compound, case, experimental value, theory, theoretical lowest direct bandgap [eV]
seligmannite (PbCuAsS₃), based on the r2SCAN crystal structure, band gap = 1.33 eV (295 K), LC-ωPBE, 6.03